DFT results

Calculations on an O atom (bonded to 2 Si at 1.62 to 1.66 Å with an angle of 132°; 3.5 Å from the defect's centre; 1.2 Å into the amorphous SiO2 from the interface) at a Si dangling bond (backed by three Si, a model of the Pb1 centre) (charge -1; 0.5 Å into the Si from the interface) in a stack of SiO2 on Si(001) (model 4) with PBEsol ΔSCF on HSE06 geometries (remark: atoms' shifts narrowly missed their lab check; one small model of the interface) yield a core-level O 1s binding-energy shift (relative to the same atom without the defect) of -0.60 eV, an initial-state part of the O 1s shift (relative to the same atom without the defect) of -0.58 eV and a final-state (screening) part of the O 1s shift (relative to the same atom without the defect) of -0.02 eV.
Calculations on an O atom (bonded to 3 Hf at 2.02 to 2.15 Å; 1.6 Å from the defect's centre; 3.1 Å into the amorphous HfO2 from the electrode's outer plane) at an O vacancy (2.2 Å into the amorphous HfO2 from the electrode's outer plane) in a stack of pair of Ru(0001) electrodes separated by amorphous HfO2 with LAK ΔSCF on r²SCAN geometries (remark: atoms' shifts narrowly missed their lab check; one small model of the interface; the stack has a lower, rebuilt form; includes a wider rearrangement of the stack) yield a core-level O 1s binding-energy shift (relative to the same atom without the defect) of -0.30 eV.
With r²SCAN+rVV10, we obtain for an NbOI2-type monolayer of NbOCl2 (at +1% biaxial strain, in a form with the cell's two metals shifted opposite ways, on the polar form's lattice) (remark: not checked against measurements) an energy relative to the polar form of 11.78 meV per 8-atom cell.
With DD-r²SCAN, we obtain for a pair made of Si substituting for Ga and Cd substituting for Ga in wurtzite gallium mononitride (net spin 1 μB at charge +1 and 0 μB at charge 0) (remark: such values missed their lab check) an effective phonon energy (charge +1, along the +1/0 configuration coordinate) of 31 meV, a relaxation energy (charge 0, from the geometry of charge +1) of 0.53 eV, a Huang Rhys factor (charge 0, from the geometry of charge +1) of 12, an effective phonon energy (charge 0, along the +1/0 configuration coordinate) of 37 meV and an emission width at 0 K (electron capture at charge +1) of 0.40 eV.
With r²SCAN+rVV10, we obtain for the 180° polarization domain wall with (110) as its wall plane in ferroelectric tetragonal BaTiO3 (at -0.5% biaxial strain across the polar axis) a mean bond length of Ba (inside a domain) of 2.827 Å, a mean bond length of Ti (inside a domain) of 2.002 Å, a mean bond length of Ba (at the wall) of 2.828 Å, a mean bond length of Ti (at the wall) of 2.002 Å, a mean bond length of Ba (at the moving wall's transition state) of 2.828 Å and a mean bond length of Ti (at the moving wall's transition state) of 2.002 Å.
With DFT-r2SCAN, we obtain for 90° Shockley partial dislocation with an Cr interstitial in elemental silicon (Fd-3m) (Burgers vector 1/6⟨112⟩, line along ⟨110⟩, glide plane (111), core structure: glide set, with the double-period reconstruction, one defect per 15.4 Å of line) (remark: not checked against measurements) a transition level above the bulk valence band (+1/0, in the bulk) of 0.71 eV.
Calculations on an O atom (neighbours Ga at 1.86 Å (which has 4 O), Ga at 1.86 Å (4 O), Zn at 2.03 Å (4 O)) in amorphous InGaZnO4 with a low mass density of 4.75 g cm⁻³ (defect-free, quenched sample 3) with DFT-r2SCAN (remark: not checked against measurements; a learned potential made the glass) yield an initial-state O 1s binding-energy shift (relative to its element's mean in the defect-free film) of 0.02 eV.
With r²SCAN+rVV10, we obtain for single Au adatom on a free-standing pristine 1T-HfS2 monolayer (where it lands) a Bader charge of Au of 0.05 e, a shortest Au-S distance of 2.25 Å and a shortest Au-Hf distance of 2.75 Å.
With rev-vdW-DF2, we obtain for solid Ga2(C8H14BO)2(Me)4 (C8H14BO has SMILES [O-]B1C2CCCC1CCC2) (molecular crystal, space group Ibam, 2 formula units per primitive cell) a density of 1.353 g/cm³, a shortest lattice constant of 9.995 Å, a middle lattice constant of 12.507 Å and a longest lattice constant of 18.594 Å.
Calculations on one impact of a neutral 75 eV Ar atom on single-layer MoS2 nanosheet (incident along the normal, aimed at a point 0.1 Å from the middle of the widest gap between the top atoms, on a line that passes 1.73 Å from S at the top and 1.87 Å from S at the top, slab at 0 K, depths below the host's highest atom, negative above it) with r²SCAN molecular dynamics (remark: one trajectory, not a mean) yield a kinetic energy of the slab (at 354.3 fs) of 8.72 eV.
With r²SCAN+rVV10, we obtain for a shorted capacitor of tetragonal (P4mm) BaTiO3 (001) between SrO-ended SrRuO3(001) electrodes (17 cation planes thick, ending in TiO2, cubic perovskite SrRuO3 strained to fit the film, abrupt single-domain model, with Hf in place of all the outermost cations at its top interface, polarized away from the top interface, planes counted from the interface that the polarization points away from) (remark: not checked against measurements) a density of states at the Fermi level in cation plane 1 of 0.017 per eV per cation, a density of states at the Fermi level in cation plane 2 of 0.00078 per eV per cation, a density of states at the Fermi level in cation plane 3 of 0.00057 per eV per cation, a density of states at the Fermi level in cation plane 4 of 1.4e-05 per eV per cation, a density of states at the Fermi level in cation plane 5 of 2.7e-05 per eV per cation and a density of states at the Fermi level in cation plane 6 of 5.1e-07 per eV per cation.
Calculations on the CsCl-type RhAl(110)–O–CsCl-type RhAl(110) junction with 8 O atoms per nm² (listed from the bottom up, close-packed rows parallel) with DFT-r2SCAN (remark: an idealized interface; a lower structure may exist) yield a net Bader charge per area of the O of -12.5 e/nm².
With r²SCAN ΔSCF, we obtain for an O atom (neighbours Zn at 1.97 Å (which has 5 O), Zn at 1.98 Å (4 O), Zn at 2.02 Å (5 O), In at 2.21 Å (6 O)) in amorphous In-Zn mixed oxide with a molar In-to-Zn ratio of 1:3 (defect-free, quenched sample 1) (remark: not checked against measurements; a learned potential made the glass) a core-level O 1s binding-energy shift (relative to its element's mean in the defect-free film) of -0.32 eV.
Calculations on Gd-doped wurtzite Al0.67Sc0.33N with Gd on 2.08% of cation sites (stress-free, one quasi-random Al31Sc16GdN48 cell) with r²SCAN+rVV10 yield a volume per cation site of 23.28 Å³, a c/a ratio of 1.527 and a mean internal parameter u of 0.3960.
With r²SCAN+rVV10, we obtain for the reaction Al* + 3 F* + 2 Si(CH3)3(OCH3)(g) → Al vacancy + AlF(OCH3)2(g) + 2 SiF(CH3)3(g) at a top Al atom (originally bonded to 4 F and 2 O) on a-AlOF (in a rebuilt form of the surface, 1.39 nm² cell) (remark: this method missed its lab check on which materials etch; one site of one small amorphous model) an overall reaction energy per atom removed of 5.50 eV.
With ωB97M-V/SMD//B3LYP-D4, we obtain for Si(OH)F2-OSiH3 + NH4⁺/F⁻ (aqueous Si–O cleavage, SiO2 cluster model) (3 further explicit waters, etchant at 1 mol/L, its parts already together, associative path) (remark: this method missed its lab check) a Gibbs energy barrier at 25 °C (largest rise from the reactants or any minimum reached first) of 59.9 kJ/mol and a log10 of the Eyring rate per bond in s⁻¹ (25 °C, 1 mol/L of preassociated etchant) of 2.3.
With transition-state theory on r²SCAN+rVV10, we obtain for the reaction Hf(NMe2)4 → C8H23HfN4* + H* (by C-H scission; Hf(NMe2)4 = tetrakis(dimethylamido)hafnium) at a full inhibitor layer of butanethiol (bound by BuSH → C4H9S* + ½ H2; 5.9 per nm²) on clean Mo(110) surface (1.54 nm² cell, gas at 10 Pa) (remark: not checked against measurements; from a constrained structure, not a true saddle; the final products' energy is unknown; the inhibitors move aside, over an unknown barrier; with estimated vibrations) a log10 of the net rate per site in s⁻¹, ignoring competing reactions (150 °C) of -69.4, a log10 of the net rate per site in s⁻¹, ignoring competing reactions (250 °C) of -57.3 and a log10 of the net rate per site in s⁻¹, ignoring competing reactions (350 °C) of -49.1.
With DFT-r2SCAN, we obtain for a Ga atom (bonded to 4 O; 3.69 Å from the defect) at interstitial H (charge -1; as H on metal; nearest metals Zn at 1.6 Å, Ga at 1.8 Å, Ga at 2.7 Å, Ga at 3.4 Å and Ga at 3.4 Å) in amorphous multicomponent oxide with In, Ga and Zn cations in a mole ratio of 1:4:1 (remark: not checked against measurements; a learned potential made the glass; usually not the lowest form at this charge; without the cell's charged background, about 0.2 eV higher per unit of positive charge; with the core hole its sign may differ) an initial-state Ga 1s binding-energy shift (relative to its element's mean in the defect-free film) of 0.26 eV and an initial-state Ga 1s binding-energy shift (relative to the same atom without the defect) of 0.10 eV.
With DD-PBE0 on HSE06 geometries, we obtain for a pair made of a vacant Si site and Zr substituting for Si in alpha-quartz silicon(IV) oxide (charge -1, spin 1/2, about C1 symmetry, nucleus: O with 1 O at 1.32 Å and 1 Zr at 2.42 Å, part of the defect and with the most spin) an isotropic ¹⁷O hyperfine coupling a of -71.8 MHz, an axial ¹⁷O hyperfine coupling b (A∥ = a + 2b) of -120 MHz, a quadrupole coupling eQVzz/h of ¹⁷O of 18.5 MHz and a net spin on the atom (in its Voronoi cell) of 0.700 electrons.
Calculations on the Ru-Ru pair (Ru on Al's site) in Al (Fm-3m) (108-site supercell, 3.12 Å apart, on lattice sites 2.82 Å apart, sharing 4 host neighbours) with RPBE on rescaled r²SCAN geometries (remark: the same calculation in r2SCAN missed its lab check on indium's pairs in Cu and Ag; takes r2SCAN's k-mesh correction, which is too large for this functional; the interaction reaches far, so further shells and periodic images may matter; may not be converged with the k-mesh) yield a binding energy (positive if they attract) of 0.201 eV.
With rev-vdW-DF2, we obtain for an ordered monolayer of the carboxylic acid C13H26O2 (R-COOH → RCOO* + H*, R = dodecyl, H* on a surface anion) on bare α-Al2O3(0001) (2.56 molecules per nm², 1 per cell) (remark: this kind of calculation missed its lab check; such tilts were far too large) a tilt of the tails from the surface normal of 61 degrees.
Calculations on an O atom (bonded to 3 In; to 3 In and 1 Ga without the defect; 2.68 Å from the defect) at an O vacancy (charge +2; the missing O was bonded to 4 In; nearest metals In at 2.4 Å, In at 2.5 Å, In at 2.6 Å, In at 3.1 Å and In at 3.2 Å) in amorphous In-Ga mixed oxide with a molar In-to-Ga ratio of 3:1 with DFT-r2SCAN (remark: such values missed their lab check; a learned potential made the glass; includes a lasting rearrangement of the glass) yield a quadrupole coupling C_Q of ¹⁷O of 3.34 MHz and a field-gradient asymmetry η of 0.68.
With binary-encounter-Bethe (BEB) theory on Hartree-Fock orbitals with an ωB97M-V threshold, we obtain for gaseous PbBr3 (name: lead tribromide) (remark: not checked against measurements; too low, as an outer core shell is left out) an electron-impact ionization rate coefficient (Maxwellian electrons, kT = 2 eV) of 4.5e-16 m³/s, an electron-impact ionization rate coefficient (Maxwellian electrons, kT = 3 eV) of 3.9e-15 m³/s, an electron-impact ionization rate coefficient (Maxwellian electrons, kT = 5 eV) of 2.6e-14 m³/s and an electron-impact ionization rate coefficient (Maxwellian electrons, kT = 10 eV) of 1.2e-13 m³/s.
With DD-PBE0 on r²SCAN+rVV10 geometries, we obtain for RP-phase Sr3Ti2O7 with 2 Hf_Ti per 2 f.u. (lowest arrangement found, stress-free, space group Cc) (remark: not checked against measurements) a calculated band gap of 4.11 eV.